First-principles data

We ran r²SCAN+rVV10 on one triplet O2 molecule in porous OSG low-k dielectric (SiCOH) with Si:CH3 = 3:2 (represented by Si27C18O45H54) (guest stationary in the most stable position of one cell, its centre 3.1 Å from the nearest atom of the empty glass, nearest guest–host pair O–H at 2.83 Å) (remark: the glass is a bond-switching model; the search can miss sites where the gas takes an electron or reacts) and found that its net Bader charge on the molecule is -0.01 e, its on-molecule spin as a fraction of the free-molecule spin (S/S_free) is 0.99, its bond length of the molecule is 1.223 angstrom, its max. atomic displ. (host atoms) is 0.07 angstrom and its strain energy E_strain of the host glass is 0.00 eV.
We ran one-shot HSE06 on r²SCAN+rVV10 orbitals and geometries on a free-standing (100) film of 8 cation layers cut from rutile (P42/mnm) SnO2 (bare) (remark: this method missed its lab check; the k-mesh can miss a band edge) and found that its ionisation energy from the bulk band edge (mean of both faces) is 9.26 eV.